| Compound | System | Method | Remark | Result |
|---|---|---|---|---|
| bare Ru(0001) surface | reaction [CH3S]* + Ru(EtCp)2 → EtCp* + [CH3S]Ru(EtCp) (Ru(EtCp)2 = bis(ethylcyclopentadienyl)ruthenium) at a full inhibitor layer of methanethiol (bound by MeSH → CH3S* + ½ H2; 6.3 per nm²), less one molecule per cell,, 1.57 nm² cell | optB88-vdW//r2SCAN+rVV10 | not checked against measurements | reaction energy from the separated reactants to the separated products 3.51 eV |
| reaction Ir(cod)* → Ir(cyclo[CH2CH2CHCHCH2CHCHCH])* + H* on Al/Ir-terminated IrAl(110) | cod: 1,5-cyclooctadiene | rev-vdW-DF2 | this method puts whole depositions too far uphill | energy of reaction with all species adsorbed separately 0.12 eV |
| the reaction cyclo[CH(O)CH2CH2CHCHCH2CH2CH]* + O* → cyclo[CCH2CH2CHCH(O)CH2CH2CH]* + OH* on Ir(211) | - | RPBE//rev-vdW-DF2 | not checked against measurements | energy of reaction with all species adsorbed separately -0.36 eV |
| surface reaction SiH₂* → SiH* + H* on the Si-terminated PtSi(011) surface (axes b < a < c) | - | r2SCAN+rVV10//rev-vdW-DF2 | not checked against measurements | energy of reaction with all species adsorbed separately -0.42 eV |
| dissociation NiO(Me-amd)* → NiO* + Me-amd* on the Ni(111) surface | Me-amd: N,N'-dimethylacetamidinate | r2SCAN+rVV10//rev-vdW-DF2 | this method puts whole depositions too far uphill | energy of reaction with all species adsorbed separately 0.51 eV |
| reaction MoH(Cp)* → Mo(Cp)* + H* on Mo(321) | - | r2SCAN+rVV10//rev-vdW-DF2 | this method puts whole depositions too far uphill | energy of reaction with all species adsorbed separately -0.07 eV |
| cleavage of hydrogen from surface-bound CH₃C(C)CH₃, with CH₃C(C)CH₂ and H both staying adsorbed, on TaSi₂(101̄2) terminated by silicon | - | r2SCAN+rVV10//rev-vdW-DF2 | not checked against measurements; the surface itself rearranges | energy of reaction with all species adsorbed separately -0.38 eV |
| amorphous SiO₂ with 4.1 OH/nm² | reaction O-H* + Mo(PhEt)2 → O-Mo(PhEt)(PhEt·H)* (Mo(PhEt)2 = bis(ethylbenzene)molybdenum) at a full inhibitor layer of trimethoxy(propyl)silane (bound by Si(nPr)(OMe)3 + H* → SiC5H13O2* + CH4O; 2.8 per nm²), less one molecule per cell,, 1.45 nm² cell | rev-vdW-DF2//r2SCAN+rVV10 | not checked against measurements; a spectator ligand has slipped on or left its metal; one patch of a glass that a learned potential made; the slab has a lower form | reaction energy to the adsorbed products, relative to the separated reactants 0.45 eV |
| bare W(110) surface | reaction Ru(dmpd)2 → Ru(dmpd)* + dmpd* (Ru(dmpd)2 = bis(2,4-dimethylpentadienyl)ruthenium), 1.13 nm² cell | rev-vdW-DF2//r2SCAN+rVV10 | not checked against measurements | reaction energy to the adsorbed products, relative to the separated reactants -4.90 eV |
| reaction Ti(N(CH3)2)(NH2)(Cp)* → Ti(N(CH3)2)Cp(NH)* + H* on N/Ti-terminated TiN(100) | - | r2SCAN+rVV10//rev-vdW-DF2 | this method puts whole depositions too far uphill | energy of reaction with all species adsorbed separately 0.18 eV |
| SiClF* dissociation to SiF* + Cl* on the CoSi(100) surface exposing both Co and Si | - | r2SCAN+rVV10//rev-vdW-DF2 | not checked against measurements; the slab's lower magnetic state isn't used | energy of reaction with all species adsorbed separately 0.16 eV |
| dissociation of adsorbed Al(CH₃CH(CH₂)CH₃)Br into adsorbed AlBr and CH₃CH(CH₂)CH₃ on Al-terminated Al₃Ti(110) | - | RPBE//rev-vdW-DF2 | this method puts whole depositions too far uphill | energy of reaction with all species adsorbed separately 0.38 eV |
| otherwise clean Si(001)-(2×1) with one subsurface P atom directly below the reaction site | reaction SiH2Cl* → SiH2* + Cl* (decomposition of an adsorbed fragment; the group's Cl moves to a surface Si atom that is three or more bonds from its site, and its Si atom bonds to a surface Si atom that is two bonds from its site) at the two atoms of one dimer (Si-SiH2Cl and Si-Cl), 2.36 nm² cell | r2SCAN+rVV10 | not checked against measurements; a state with two lone dangling bonds may have a lower, spin-polarized form; its electronic state is in doubt | reaction energy -0.88 eV |
| splitting of CH₂C(O)CHC(O)O* into co-products CH₂C(CH)O* and CO₂* on the (111) face of copper | - | rev-vdW-DF2 | not checked against measurements | energy of reaction with all species adsorbed separately 0.71 eV |
| otherwise H-covered Si(001)-2×1 | reaction GaCl3(g) → GaCl2* + Cl* (dissociative adsorption) at neighbouring atoms of two dimers in one row (bare Si and bare Si), 2.36 nm² cell | rev-vdW-DF2//r2SCAN+rVV10 | not checked against measurements | energy of the product relative to the separated reactants -2.99 eV |
| amorphous Si₂N₂O substrate exposing 1.7 NH₂, 3.4 OH and 3.4 NH sites per square nanometer | reaction O-H* + GeH4 → O-GeH3* + H2, 1.18 nm² cell | rev-vdW-DF2//r2SCAN+rVV10 | not checked against measurements; its edge-sharing tetrahedra may be unusually reactive; one patch of a glass that a learned potential made; the slab has a lower form | reaction energy to the adsorbed products, relative to the separated reactants -0.20 eV; reaction energy from the separated reactants to the separated products -0.13 eV; reaction energy for desorption of the gaseous product 0.07 eV |